First-principles data

[DFT-PBEsol] Ti3TaMo8 (001) surface [No. 71], d_slab = 9.5 Å: DOS near E_F (about ±0.2 eV) = 1.022 states/eV per atom
[DFT-HSE06] Na2RhF6 [No. 162] (remark: doubtful): calculated widest gap in the density of states around E_F = 2.143 eV
[DFT-PBEsol] CaY4Pt5 (101) surface [No. 123], d_slab = 13.5 Å: calculated VBM–CBM gap = 0.00 eV
[MACE-MPA-0 (machine-learned potential)] Y2Co2Ga [No. 15]: G_H = 39.59 GPa, Young's modulus (Voigt–Reuss–Hill average) = 103.0 GPa, ν_H = 0.300, v_L (polycrystal) = 4.592 km s⁻¹, v_t (polycrystal) = 2.453 km s⁻¹, Debye temperature from elastic constants = 308.8 K
[DFT-PBEsol] FeIr5In4 [No. 123]: unit-cell edge length a = 3.010 Å, lattice constant c = 17.51 Å, theoretical density = 15.45 g/cm³, average nearest-neighbour interatomic distance = 2.730 Å, minimum nearest-neighbour distance = 2.580 Å
[r2SCAN+rVV10] MgScRh4 [F-43m], Li substituting for Mg, 1 in 4: DOS near E_F (about ±0.4 eV) = 0.824 states/eV per atom
[DFT-r2SCAN] Zr3In2Al [No. 123]: unit-cell edge length a = 3.110 Å, lattice constant c = 13.05 Å, theoretical density = 6.974 g/cm³, average nearest-neighbour interatomic distance = 3.041 Å, average bond length from Al to its 12 closest atoms = 3.018 Å
[PBEsol+DMFT] Fe3PtNi12 [Pmmm]: largest lasting magnetic moment of any d shell in the paramagnetic regime = 2.530 μB, max. d-shell μ_inst = 2.753 μB
[HSEsol] MgCd3Hg3S7 [P1], Cu substituting for Cd (site 1 of 3), 1 in 6 (remark: doubtful): total spin moment per cell = 0.500 μB, maximum spin magnetic moment on a single atom = 0.108 μB
[r2SCAN+SOC] CaIn3 [P63/mmc], neutral Ca vacancy, 24-atom cell: DOS near E_F (about ±0.4 eV) = 0.508 states/eV per atom
[TM] Mg4In3 [No. 176], Si at the In position, dopant: Si, 8.33%: DOS near E_F (about ±0.4 eV) = 0.413 states/eV per atom
[DFT-r2SCAN] ordered HfIrCoIn0.5Al0.5 [No. 115], Rh at the Co position, substituted fraction x = 1/8: ΔE_sub = -1.10 eV